Computed values

formula & symmetry & case & theory & remark & result \\
\hline
rhombohedral AgRhS$_2$ & R$\bar{3}$m, no. 166 & - & HSE06 & - & E$_f$ -0.56 eV/atom \\
ScVO4 & P2/c & -2.4% uniaxial strain along [010] & r2SCAN+D3(BJ)-ATM & - & static dielectric constant ε$_0$ 27.0 \\
monoclinic In$_3$PS$_3$ & Cm, no. 8 & - & r2SCAN & without LO-TO splitting & highest phonon wavenumber at q = 0 (without LO–TO splitting) 354 cm^-1 \\
trigonal CrTiSi$_3$C$_5$ & P3m1, no. 156 & under biaxial strain of +1% in the (0001) plane & PBEsol & - & net magnetic moment μ 0.20 μB per atom \\
tetragonal MgHgS$_2$ & P$\bar{4}$m2, no. 115 & 2 GPa & PET-OMat-S (machine-learned potential) & - & volume per atom 24.1 Å3/atom \\
orthorhombic Cd$_3$Hg$_2$STe$_4$ & Imm2, no. 44 & - & PET-OMAD-S (machine-learned potential) & - & bulk modulus 43 GPa \\
Rb2SCl6 & Fm-3m & - & B1WC & - & calculated smallest direct gap 3.269 eV \\
cubic KRbAgRhF$_6$ & F$\bar{4}$3m, no. 216 & - & PBEsol & - & bulk modulus 56 GPa \\
tetragonal AuCuSn & I4/mmm, no. 139 & - & r2SCAN & doubtful: it includes the strain energy of another functional's geometry & E$_f$ -0.07 eV/atom \\
rhombohedral HfV$_2$C$_2$ & R$\bar{3}$m, no. 166 & - & r2SCAN & - & lowest q = 0 optical phonon frequency ν$_{opt}$ (minus sign if imaginary) 142.2 cm^-1 \\
monoclinic Pb$_5$SnTe$_6$ & C2/m, no. 12 & under biaxial strain of +2.25% in the (100) plane & GFN1-xTB (tight binding) & - & lowest q = 0 optical phonon frequency ν$_{opt}$ (minus sign if imaginary) 22.94 cm^-1 \\
rhombohedral Rb$_3$Al$_2$GaBi$_3$H$_3$ & R3, no. 146 & +3% uniaxial deformation along [1$\bar{1}$00] & PBEsol & - & volume per atom 27.6 Å3/atom \\
tetragonal ZrAl$_2$Si & I4/mmm, no. 139 & - & HSE06 & - & electronic DOS in a window of about ±0.2 eV centered on the Fermi energy 0.345 states/eV per atom; mean Fermi speed 5.888 10⁵ m/s; G$_H$ 84.12 GPa; E$_{Hill}$ 204.5 GPa; elastic tensor component C$_{11}$ 223.5 GPa; elastic tensor component C$_{12}$ 114.7 GPa \\
Zr4InAl & P-6m2 & - & HSE12 & - & calculated E$_{gap}$ 0.00 eV \\
rhombohedral AlLaAg$_2$ & R$\bar{3}$m, no. 166 & - & SCAN+rVV10 & - & electronic DOS in a window of about ±0.2 eV centered on the Fermi energy 0.650 states/eV per atom; mean Fermi speed 4.843 10⁵ m/s \\
Mg2Cd3S4Se & R3m & -1.5% biaxial strain in the (10-10) plane & r2SCAN & - & volume per atom 24.6 Å3/atom \\